Calculated properties

We ran LAK on r2SCAN geometries on a Ga atom (bonded to 4 O; 3.79 Å from the defect) at interstitial H (charge -1; as H on metal; nearest metals Zn at 1.6 Å, Zn at 1.7 Å, Zn at 2.9 Å, Zn at 3.1 Å and Zn at 3.2 Å) in a-InGaZnO (In:Ga:Zn = 1:3:6) (remark: such values missed their lab check; a learned potential made the glass; usually not the lowest form at this charge; includes a lasting rearrangement of the glass) and found that its ⁷¹Ga quadrupole coupling C_Q (eQV_zz/h) is 18.2 MHz.
We ran r2SCAN on a Ga atom (bonded to 4 O; 2.73 Å from the defect) at interstitial H (charge -1; as a hydroxyl; nearest metals Ga at 2.4 Å, Zn at 2.5 Å, Zn at 2.5 Å, Ga at 2.6 Å and Ga at 2.7 Å) in amorphous gallium zinc oxide with an atomic Ga:Zn ratio of 5:1 (remark: such values missed their lab check; a learned potential made the glass; metals trap two of the electrons; includes a lasting rearrangement of the glass) and found that its ⁷¹Ga quadrupole coupling C_Q (eQV_zz/h) is 14.4 MHz and its electric-field-gradient (EFG) asymmetry η is 0.16.
When a Ga atom (bonded to 4 O; 3.87 Å from the defect) at an O vacancy (charge 0; the missing O was bonded to 3 Ga; nearest metals Ga at 1.4 Å, Ga at 1.5 Å, Ga at 2.8 Å, Ga at 3.4 Å and Ga at 3.6 Å) in amorphous gallium zinc oxide with an atomic Ga:Zn ratio of 2:1 is calculated with LAK on r2SCAN geometries (remark: such values missed their lab check; a learned potential made the glass; includes a lasting rearrangement of the glass), the ⁷¹Ga quadrupole coupling C_Q (eQV_zz/h) is 15.5 MHz.
When a Ga atom (with a share of the trapped electrons; neighbours O at 1.86, 1.91 and 1.95 Å; nearest metal Ga at 2.54 Å; 1.65 Å from the defect) at an O vacancy holding one H (charge -1; as H on metal; the missing O was bonded to 1 In and 2 Ga; nearest metals Ga at 1.7 Å, Ga at 1.8 Å, In at 2.4 Å, Zn at 2.8 Å and Zn at 3.2 Å) in amorphous InGaZnO4 is calculated with HSE06 on r2SCAN geometries (remark: such values missed their lab check; a learned potential made the glass; metals trap two of the electrons, and in HSE06 such forms are almost never as stable as charge +1), the ⁷¹Ga quadrupole coupling C_Q (eQV_zz/h) is -25.0 MHz and the electric-field-gradient (EFG) asymmetry η is 0.29.
When a Ga atom (bonded to 4 O at 1.82 to 1.86 Å) in a-InGaZnO (In:Ga:Zn = 2:3:1) (pristine, quenched model 3) is calculated with LAK on r2SCAN geometries (remark: such values missed their lab check; a learned potential made the glass), the ⁷¹Ga quadrupole coupling C_Q (eQV_zz/h) is 10.1 MHz.
When a Ga atom (bonded to 4 O; 3.94 Å from the defect) at interstitial H (charge -1; as H on metal; nearest metals Zn at 1.7 Å, Zn at 1.8 Å, Zn at 2.7 Å, Zn at 3.0 Å and Zn at 3.3 Å) in amorphous gallium zinc oxide with an atomic Ga:Zn ratio of 1:2 is calculated with HSE06 on r2SCAN geometries (remark: such values missed their lab check; a learned potential made the glass; usually not the lowest form at this charge; includes a lasting rearrangement of the glass), the ⁷¹Ga quadrupole coupling C_Q (eQV_zz/h) is -19.8 MHz.
We ran r2SCAN with semicore states on a Ga atom (bonded to 4 O at 1.82 to 1.90 Å) (the higher in coupling of 2 such) in a-InGaZnO (In:Ga:Zn = 1:2:1) (pristine, quenched model 6) (remark: such values missed their lab check; a learned potential made the glass) and found that its ⁷¹Ga quadrupole coupling C_Q (eQV_zz/h) is 17.7 MHz.
When a Ga atom (bonded to 5 O; 3.66 Å from the defect) at an O vacancy holding one H (charge -1; as H on metal; the missing O was bonded to 1 In and 2 Ga; nearest metals Ga at 1.6 Å, Ga at 2.0 Å, In at 2.2 Å, Ga at 3.3 Å and Ga at 3.3 Å) in amorphous In-Ga oxide (In:Ga = 1:5) is calculated with LAK on r2SCAN geometries (remark: such values missed their lab check; a learned potential made the glass; metals trap two of the electrons, and in HSE06 such forms are almost never as stable as charge +1), the ⁷¹Ga quadrupole coupling C_Q (eQV_zz/h) is -12.4 MHz.
We ran r2SCAN on a Ga atom (bonded to 4 O; 3.86 Å from the defect) at interstitial H (charge -1; as a hydroxyl; nearest metals Ga at 2.5 Å, Ga at 2.5 Å, Ga at 2.7 Å, Ga at 2.9 Å and Ga at 3.1 Å) in amorphous Ga₂O₃ (a-Ga₂O₃) (remark: such values missed their lab check; a learned potential made the glass; metals trap two of the electrons; the sign means little, as η is near 1) and found that its ⁷¹Ga quadrupole coupling C_Q (eQV_zz/h) is -15.7 MHz and its electric-field-gradient (EFG) asymmetry η is 0.99.
We ran r2SCAN on a Ga atom (bonded to 4 O; 3.53 Å from the defect) at an O vacancy with one H 2.7 Å away (charge -1; as H on metal; the missing O was bonded to 1 In and 2 Ga; the metals nearest to the vacant site are Ga at 0.8 Å, In at 2.3 Å, Ga at 2.8 Å, Ga at 3.2 Å and Ga at 3.5 Å) in amorphous indium gallium oxide with an atomic In:Ga ratio of 1:2 (remark: such values missed their lab check; a learned potential made the glass; metals trap two of the electrons, and in HSE06 such forms are almost never as stable as charge +1) and found that its ⁷¹Ga quadrupole coupling C_Q (eQV_zz/h) is 15.3 MHz and its electric-field-gradient (EFG) asymmetry η is 0.47.
We ran r2SCAN on a Ga atom (bonded to 4 O; 3.67 Å from the defect) at an O vacancy with one H 3.8 Å away (charge -1; as H on metal; the missing O was bonded to 3 Ga; the metals nearest to the vacant site are Ga at 1.4 Å, In at 2.1 Å, Zn at 2.4 Å, Ga at 3.3 Å and Ga at 3.4 Å) in amorphous In-Ga-Zn oxide (In:Ga:Zn = 1:3:2) (remark: such values missed their lab check; a learned potential made the glass; metals trap two of the electrons, and in HSE06 such forms are almost never as stable as charge +1) and found that its ⁷¹Ga quadrupole coupling C_Q (eQV_zz/h) is -17.3 MHz and its electric-field-gradient (EFG) asymmetry η is 0.70.
When a Ga atom (bonded to 5 O at 1.86 to 2.12 Å) in a-InGaZnO (In:Ga:Zn = 1:4:1) (pristine, quenched model 5) is calculated with LAK on r2SCAN geometries (remark: such values missed their lab check; a learned potential made the glass), the ⁷¹Ga quadrupole coupling C_Q (eQV_zz/h) is -29.0 MHz.
We ran r2SCAN on a Ga atom (bonded to 5 O; 3.96 Å from the defect) at interstitial H (charge -1; as a hydroxyl; nearest metals In at 2.4 Å, Ga at 2.5 Å, In at 2.8 Å, In at 2.8 Å and In at 3.2 Å) in a-InGaZnO (In:Ga:Zn = 2:1:1) (remark: such values missed their lab check; a learned potential made the glass; it may ionize in a larger cell; metals trap two of the electrons, and in HSE06 such forms are almost never as stable as charge +1; includes a lasting rearrangement of the glass) and found that its ⁷¹Ga quadrupole coupling C_Q (eQV_zz/h) is 15.9 MHz and its electric-field-gradient (EFG) asymmetry η is 0.76.
We ran r2SCAN on a Ga atom (bonded to 3 O and 2 H; to 4 O without the defect; 1.70 Å from the defect) at an O vacancy holding two H (charge 0; as two H on metals; the missing O was bonded to 2 Ga and 1 Zn; nearest metals Ga at 1.7 Å, Ga at 2.0 Å, Zn at 2.4 Å, Zn at 3.0 Å and Zn at 3.3 Å) in amorphous Ga-Zn oxide (Ga:Zn = 1:1) (remark: such values missed their lab check; a learned potential made the glass) and found that its ⁷¹Ga quadrupole coupling C_Q (eQV_zz/h) is 15.0 MHz and its electric-field-gradient (EFG) asymmetry η is 0.57.
We ran LAK on r2SCAN geometries on a Ga atom (bonded to 5 O; to 4 O without the defect; 3.78 Å from the defect) at an O vacancy holding one H (charge +1; as H on metal; the missing O was bonded to 3 In and 1 Ga; nearest metals In at 2.0 Å, In at 2.4 Å, Ga at 2.5 Å, In at 2.6 Å and In at 2.8 Å) in amorphous indium gallium oxide with an atomic In:Ga ratio of 3:1 (remark: such values missed their lab check; a learned potential made the glass; includes a lasting rearrangement of the glass) and found that its ⁷¹Ga quadrupole coupling C_Q (eQV_zz/h) is 21.3 MHz.
When a Ga atom (bonded to 4 O; 3.60 Å from the defect) at an O vacancy with one H 2.3 Å away (charge -1; as H on metal; the missing O was bonded to 2 In and 1 Zn; the metals nearest to the vacant site are In at 1.6 Å, In at 1.8 Å, Zn at 2.3 Å, Zn at 2.8 Å and Zn at 3.3 Å) in amorphous In-Ga-Zn oxide (In:Ga:Zn = 2:1:2) is calculated with HSE06 on r2SCAN geometries (remark: such values missed their lab check; a learned potential made the glass; metals trap two of the electrons, and in HSE06 such forms are almost never as stable as charge +1), the ⁷¹Ga quadrupole coupling C_Q (eQV_zz/h) is 30.9 MHz.
We ran LAK on r2SCAN geometries on a Ga atom (neighbours O at 1.85, 1.86 and 1.91 Å; H at 1.55 Å; nearest metal Zn at 2.96 Å; 1.55 Å from the defect) at an O vacancy holding two H (charge 0; as one H on metal and a hydroxyl; the missing O was bonded to 2 In and 1 Ga; nearest metals Ga at 1.9 Å, In at 2.3 Å, In at 2.5 Å, Zn at 3.2 Å and Zn at 3.8 Å) in a-InGaZnO (In:Ga:Zn = 5:1:6) (remark: such values missed their lab check; a learned potential made the glass; it may ionize in a larger cell) and found that its ⁷¹Ga quadrupole coupling C_Q (eQV_zz/h) is -26.0 MHz and its electric-field-gradient (EFG) asymmetry η is 0.35.
We ran HSE06 on r2SCAN geometries on a Ga atom (bonded to 4 O; 3.99 Å from the defect) at interstitial H (charge -1; as H on metal; nearest metals In at 1.8 Å, In at 2.0 Å, Ga at 3.1 Å, Ga at 3.5 Å and Ga at 3.7 Å) in amorphous indium gallium oxide with an atomic In:Ga ratio of 1:1 (remark: such values missed their lab check; a learned potential made the glass; usually not the lowest form at this charge; the sign means little, as η is near 1) and found that its ⁷¹Ga quadrupole coupling C_Q (eQV_zz/h) is 10.5 MHz.
When a Ga atom (bonded to 4 O; to 5 O without the defect; 3.93 Å from the defect) at interstitial H (charge -1; as a hydroxyl; nearest metals Ga at 2.4 Å, In at 2.5 Å, In at 2.6 Å, In at 2.6 Å and In at 2.9 Å) in amorphous indium gallium oxide with an atomic In:Ga ratio of 2:1 is calculated with HSE06 on r2SCAN geometries (remark: such values missed their lab check; a learned potential made the glass; it may ionize in a larger cell; metals trap two of the electrons, and in HSE06 such forms are almost never as stable as charge +1), the ⁷¹Ga quadrupole coupling C_Q (eQV_zz/h) is -23.9 MHz.
We ran HSE06 on r2SCAN geometries on a Ga atom (bonded to 4 O; 3.33 Å from the defect) at interstitial H (charge -1; as H on metal; nearest metals Zn at 1.6 Å, Ga at 1.8 Å, Zn at 2.9 Å, Ga at 3.0 Å and Ga at 3.3 Å) in a-InGaZnO (In:Ga:Zn = 1:1:2) (remark: such values missed their lab check; a learned potential made the glass; usually not the lowest form at this charge; includes a lasting rearrangement of the glass) and found that its ⁷¹Ga quadrupole coupling C_Q (eQV_zz/h) is -25.1 MHz.
When a Ga atom (bonded to 4 O; 3.42 Å from the defect) at an O vacancy with one H 2.1 Å away (charge -1; as H on metal; the missing O was bonded to 3 In; the metals nearest to the vacant site are In at 1.8 Å, In at 2.1 Å, In at 2.5 Å, In at 3.7 Å and In at 3.7 Å) in amorphous In-Ga-Zn oxide (In:Ga:Zn = 3:1:2) is calculated with HSE06 on r2SCAN geometries (remark: such values missed their lab check; a learned potential made the glass; the structure isn't a minimum in HSE06; it may ionize in a larger cell; metals trap two of the electrons, and in HSE06 such forms are almost never as stable as charge +1; the sign means little, as η is near 1), the ⁷¹Ga quadrupole coupling C_Q (eQV_zz/h) is -13.6 MHz.